With DFT-HSE06, we obtain for Sn on Ga's site with added H near the interface of amorphous Al2O3 on amorphous InGa3Zn2O8 (2.2 Å into the amorphous InGa3Zn2O8 from interface 1) (remark: one site in one model; shallow levels aren't counted) a stable charge q between the valence and conduction band edges of a-InGa₃Zn₂O₈ of 2 e. Calculations on an O atom (bonded to 2 Si at 1.62 Å with an angle of 121°; 5.1 Å into the amorphous SiO2 from the interface) in a stack of SiO2 on Si(110) with HSE06 ΔSCF (remark: atoms' shifts narrowly missed their lab check; one small model of the interface) yield an oxygen 1s binding energy minus its average over the interior of the amorphous SiO₂ layer of -0.06 eV. With DFT-r2SCAN, we obtain for Th at the Σ9 (114)[1-10] symmetric tilt grain boundary in fcc Ir (one solute atom per 1.25 nm²) (remark: not checked against measurements; the parted cell's thin grains changed as it relaxed) an energy change on moving the solute from a substitutional site in bulk Ir to its most stable site on either fracture surface of -5.26 eV. With HISS, we obtain for V_O–H complex near the a-Al₂O₃/a-InGaZnO₄ interface (distance from interface 2 into the amorphous Al₂O₃: 2.0 Å) (remark: one site in one model; a metastable level in HSE06; the passivant doesn't stay bonded at the defect; includes a wider rearrangement of the stack; the same calculation in HSE06 missed its lab check) a trap energy ET − EV for the +2/+1 transition, with respect to the a-InGaZnO₄ valence band of 2.31 eV. Calculations on a Zn atom (bonded to 4 O; to 5 O without the defect; 2.09 Å from the defect) at an O vacancy (charge +2; the missing O was bonded to 3 In and 1 Zn; nearest metals Zn at 2.1 Å, In at 2.4 Å, In at 2.7 Å, In at 2.8 Å and Ga at 3.2 Å) in non-crystalline In–Ga–Zn oxide with [In]:[Ga]:[Zn] = 4:1:1 with HSE06 on r2SCAN geometries (remark: such values missed their lab check; a learned potential made the glass; includes a lasting rearrangement of the glass) yield a C_Q(⁶⁷Zn) of 20.2 MHz. With TASK on r2SCAN geometries, we obtain for As-doped 4H-SiC (P6₃mc, 1.56% of Si sites substituted, 7.6×10²⁰ cm⁻³) (neutral dopant in a periodic supercell, quasi-cubic site with 4 C neighbors, undoped r2SCAN lattice parameters, 3m site symmetry, without SOC) (remark: not checked against measurements; another form is close in energy, and other methods may prefer it) a VBM shift upon doping, with host-core alignment of -0.024 eV, a Bloch spectral weight of the VB edge of 99 %, an As character of the VBM of 0.2 %, a ΔEC on doping (host-core aligned) of -0.068 eV, a fraction of spectral weight preserved at the conduction band edge of 93 % and an As-projected weight of the conduction-band edge of 3.3 %. With optB88-vdW//rev-vdW-DF2, we obtain for Rh(C₂H₄)₂(acac)* → Rh(C₂H₄)₂* + acac* on Rh(211) (acac: acetylacetonate) (remark: this method puts whole depositions too far uphill; a pose with a barely broken bond is lower) an energy of reaction with all species adsorbed separately of -1.34 eV. With transition-state theory on r2SCAN on r2SCAN+rVV10 geometries, we obtain for one CO2 molecule in BPSG oxide with atomic ratios B/Si = 3/14 and P/Si = 2/14 (simulation cell Si₂₈B₆P₄O₇₅) (remark: not checked against measurements; the glass is a bond-switching model; uncertain by an order of magnitude or more; a real film may be far more permeable) a 5-cell median of log₁₀ permeability at 200 °C in the dilute limit, with permeability in mol·m/(m²·s·Pa) of -28.5, a 5-cell median of log₁₀ permeability at 400 °C in the dilute limit, with permeability in mol·m/(m²·s·Pa) of -24.7 and a 5-cell median of log₁₀ permeability at 900 °C in the dilute limit, with permeability in mol·m/(m²·s·Pa) of -20.7.